Relaxed structures from a DFT study of B on Al's site next to S on N's site in AlN (P63mc)

They can include metastable forms, forms that only their symmetry keeps from distorting, and reference structures, such as a clean host or a free molecule. Many lattices were held, and may come from another functional. Learned potentials proposed many of the starting structures, and made any amorphous part.

A supercell with the defect (79 Al, 1 B, 79 N and 1 S atoms, net moment 1 μB), relaxed in HSE06:
160
Lattice="-12.4285 0 0 6.2142 -5.3817 9.9579 -1.5536 13.4542 0" pbc="T T T"
Al -12.397 1.708 0.013
Al -9.273 1.726 0.04
Al -6.194 1.813 0.001
Al -3.125 1.826 0.004
Al -10.86 4.445 0
Al -7.773 4.48 0.002
Al -10.935 9.93 0.009
Al -7.798 9.888 -0.001
Al -9.371 12.63 0.046
Al -6.279 12.565 0.003
Al -1.576 9.639 0.066
Al -3.32 12.653 0.068
B -11.818 12.908 0.248
N -10.769 -0.836 1.744
N -7.723 -0.889 1.944
N -4.654 -0.896 1.907
N -1.582 -0.88 1.927
N -9.288 1.823 1.937
N -6.199 1.799 1.904
N -3.105 1.801 1.907
N 0.01 1.778 1.91
N -10.874 4.479 1.899
N -7.76 4.495 1.908
N -4.655 4.484 1.894
N -1.549 4.475 1.901
N -9.328 7.183 1.904
N -6.215 7.177 1.9
N -3.106 7.168 1.893
N -0.003 7.167 1.897
N -1.556 9.831 1.926
N -10.886 9.883 1.904
N -7.769 9.872 1.897
N -4.656 9.867 1.894
Al -1.509 11.687 2.369
Al -10.84 0.912 2.477
Al -7.75 0.904 2.511
Al -4.654 0.897 2.5
Al -1.552 0.912 2.513
Al -9.316 3.601 2.491
Al -6.203 3.589 2.486
Al -3.107 3.592 2.499
Al 0.004 3.578 2.488
Al -10.882 6.271 2.479
Al -7.771 6.286 2.484
Al -4.659 6.274 2.478
Al -1.555 6.271 2.49
Al -9.325 8.986 2.475
Al -6.217 8.977 2.473
Al -3.122 8.958 2.51
Al 0.012 8.958 2.503
Al -10.845 11.683 2.478
Al -7.75 11.657 2.511
Al -4.668 11.652 2.515
N 0.026 -1.776 4.311
N -9.319 -1.785 4.38
N -6.2 -1.803 4.412
N -3.102 -1.802 4.405
N -7.756 0.899 4.408
N -4.653 0.891 4.401
N -1.554 0.904 4.404
N 1.556 0.894 4.38
N -9.333 3.586 4.387
N -6.201 3.583 4.384
N -3.112 3.592 4.402
N -0.005 3.587 4.392
N -7.776 6.279 4.4
N -4.653 6.275 4.368
N -1.562 6.278 4.391
N 1.534 6.274 4.375
N -9.32 8.986 4.375
N -6.211 8.98 4.366
N -3.112 8.968 4.401
N 0.007 8.966 4.391
Al -7.769 4.456 4.935
Al -9.355 7.192 4.929
Al -6.193 7.189 4.924
Al -1.547 9.884 4.944
Al -7.757 -0.901 4.98
Al -4.651 -0.902 4.998
Al -1.536 -0.902 4.958
Al 1.557 -0.895 4.97
Al -9.319 1.789 4.973
Al -6.203 1.791 4.987
Al -3.108 1.798 4.993
Al 0.004 1.793 4.979
Al -4.662 4.496 4.993
Al -1.557 4.486 4.987
Al 1.547 4.484 4.977
Al -3.114 7.172 4.99
Al -0.013 7.174 4.981
Al -7.757 9.856 4.992
Al -4.666 9.86 4.997
Al 1.554 9.875 4.972
N 0.006 -3.573 6.846
N -7.776 4.445 6.824
N -9.366 7.187 6.821
N -6.207 7.18 6.797
N -6.197 -3.619 6.904
N -3.118 -3.606 6.895
N 3.108 -3.585 6.871
N -7.757 -0.914 6.883
N -4.653 -0.909 6.895
N -1.55 -0.904 6.869
N 1.553 -0.899 6.869
N -6.209 1.786 6.885
N -3.113 1.802 6.893
N -0.003 1.794 6.88
N 3.105 1.78 6.875
N -4.676 4.509 6.905
N -1.565 4.49 6.888
N 1.545 4.483 6.882
N -3.133 7.175 6.889
N -0.023 7.177 6.879
Al -7.783 6.273 7.182
Al -6.203 -1.819 7.478
Al -3.099 -1.814 7.481
Al 0.001 -1.793 7.466
Al 3.108 -1.794 7.462
Al -7.765 0.884 7.463
Al -4.658 0.885 7.476
Al -1.559 0.893 7.465
Al 1.547 0.893 7.462
Al -6.221 3.581 7.468
Al -3.124 3.601 7.482
Al -0.014 3.589 7.471
Al 3.098 3.575 7.455
Al -4.706 6.314 7.512
Al -1.582 6.288 7.483
Al 1.531 6.281 7.459
Al -6.203 8.913 7.515
Al -3.092 8.978 7.459
Al -0.005 8.977 7.458
Al 3.101 8.966 7.465
N -1.489 -4.45 9.34
N -4.593 -4.627 9.443
N 1.559 -4.476 9.365
N 4.624 -4.456 9.368
N -6.193 -1.854 9.38
N -3.095 -1.833 9.383
N 0.004 -1.781 9.367
N 3.103 -1.78 9.363
N -4.652 0.865 9.375
N -1.57 0.9 9.369
N 1.532 0.888 9.363
N 4.663 0.869 9.368
N -6.212 3.532 9.369
N 3.068 3.528 9.359
N -3.153 3.623 9.382
N -0.026 3.592 9.372
S -7.673 6.338 9.388
N -1.613 6.298 9.38
N 1.475 6.277 9.362
N -4.758 6.402 9.438
Al 1.55 -0.894 9.955
Al 4.678 -0.93 9.957
Al -6.2 1.746 9.957
Al 3.089 1.744 9.952
Al -3.123 1.808 9.956
Al -0.016 1.795 9.953
Al 1.536 4.479 9.953
